First-principles data

Task: estimate the PBEsol result for CsKZn2As2 [P-3m1].
Answer: lowest zone-center optical phonon frequency (negative if imaginary) 41.87 cm-1